Formula; Symmetry; System; Theory; Remark; Vacuum work function [eV]
Pd₄Ni; I4/mmm, #139; (001) face, 9.3 Å thick; MS1; -; 5.00
MgIrRhAl; F-43m; (110) surface, 10.7 Å film; r2SCAN; -; 4.50
YbAu3; Pmmn; (100) surface, 7.4 Å film; BEEF-vdW; -; 4.27
Mg₂YAs₂; P3̄m1, #164; (112̄0) face, 10.7 Å thick; PBEsol; -; 3.39
CaMgYZn; P4mm, #99; (110) face, 7.6 Å thick; HSE06; -; 3.17
IrCo2Al4; R-3m; (0001) surface, 12.9 Å film; HSE12s; -; 4.49
MnFe₂PtNi₂; P4mm, #99; (110) face, 7.4 Å thick; HISS; "not the ground state; doubtful"; 4.33
ZrIrAs; Imm2; (100) surface, 8.3 Å film; r2SCAN+rVV10; -; 4.40